Simulation summary

crystal, theory, remark, result
TiSi2(001) (Fddd)/cubic CaO(100), r2SCAN+rVV10 with HSE06 band edges, this method failed a lab check: a barrier's change between two metals on one substrate, Schottky barrier height for electrons 1.49 eV; Schottky barrier height for holes 3.82 eV
Mo on AlN(0001), r2SCAN with HSE06 band edges, this method failed its lab check, Schottky barrier height for electrons 2.73 eV; Schottky barrier height for holes 2.88 eV
a-Ta0.7Zr0.3O2.35 on top of Si, r2SCAN with hybrid band edges, a learned potential made the glass; this method failed its lab check, electron barrier height 0.615 eV; hole barrier height 3.812 eV
ZrNi2Si2 on 3C-SiC(001), r2SCAN with HSE06 band edges, this method failed its lab check, Schottky barrier height for electrons 0.55 eV; Schottky barrier height for holes 1.68 eV
cubic Ir(100)/ε-GaSe(0001), r2SCAN+rVV10 with HSE06 band edges, this method failed a lab check: a barrier's change between two metals on one substrate, Schottky barrier height for electrons 0.79 eV; Schottky barrier height for holes 0.99 eV
Sc5Si3 on F-terminated diamond(111), r2SCAN with HSE06 band edges, this method failed its lab check, Schottky barrier height for electrons 0.35 eV; Schottky barrier height for holes 4.95 eV
P4/mmm TiAlN2(001) [rock salt (100)] on C2/c Y2SiO5(10-1), r2SCAN+rVV10 with HSE06 band edges, this method failed a lab check: a barrier's change between two metals on one substrate, Schottky barrier height for electrons 1.92 eV; Schottky barrier height for holes 4.64 eV
Pm-3m ScRh3(111) on P42/m La2Pd2O5(110), r2SCAN+rVV10 with HSE06 band edges, this method failed a lab check: a barrier's change between two metals on one substrate, Schottky barrier height for electrons 0.65 eV; Schottky barrier height for holes 2.21 eV